Computed values

- Ag₂Zn₅Al [I4/mmm, tetragonal]: r²SCAN density of states within about 0.2 eV of the Fermi energy 0.300 states/eV per atom
- YRh2NiB [P4/mmm], -2% uniaxial strain along [100]: LDA density of states within about 0.2 eV of the Fermi energy 0.075 states/eV per atom
- NbTa₂Mo [F4̄3m, cubic]: r²SCAN density of states within about 0.2 eV of the Fermi energy 1.056 states/eV per atom, average band velocity magnitude at EF 6.050 10⁵ m/s, direction-averaged Drude plasma frequency 8.359 eV, orientation-averaged ρλ product 5.031 10⁻¹⁶ Ω m²
- BaAg₂Sn₃ [P6/mmm, hexagonal]: HSEsol density of states within about 0.2 eV of the Fermi energy 0.299 states/eV per atom, VRH shear modulus G 22.00 GPa, Young's modulus (Voigt–Reuss–Hill average) 58.49 GPa, elastic modulus C11 93.76 GPa, elastic modulus C12 36.19 GPa, elastic modulus C13 35.17 GPa
- NiCu₂Zn₃ [P4/mmm, tetragonal]: optB88-vdW density of states within about 0.2 eV of the Fermi energy 0.367 states/eV per atom
- Sc2MoZn [P4/mmm]: r²SCAN density of states within about 0.2 eV of the Fermi energy 1.182 states/eV per atom, average band velocity magnitude at EF 3.527 10⁵ m/s
- Ta₈Cu [I4/mmm, tetragonal]: r²SCAN+D3(BJ)-ATM+SOC density of states within about 0.2 eV of the Fermi energy 0.877 states/eV per atom
- L12 TiPt₃ [Pm3̄m, cubic], uniaxial [111] strain of -1%: MGGAC density of states within about 0.2 eV of the Fermi energy 0.331 states/eV per atom, average band velocity magnitude at EF 2.855 10⁵ m/s
- V₄WCr [P4/mmm, tetragonal]: BLYP density of states within about 0.2 eV of the Fermi energy 1.265 states/eV per atom
- AgCuIn2 [Amm2]: mBEEF density of states within about 0.2 eV of the Fermi energy 0.278 states/eV per atom
- Y₃Au₂Ga [P4/mmm, tetragonal]: rMS-RPBEl density of states within about 0.2 eV of the Fermi energy 0.549 states/eV per atom
- Mn2C [I4/mcm], on the lattice of Mn2B: HSE06 density of states within about 0.2 eV of the Fermi energy 0.230 states/eV per atom, spin polarization P close to the Fermi level 7.09 %, largest single-site spin moment (m_max) 2.941 Bohr magnetons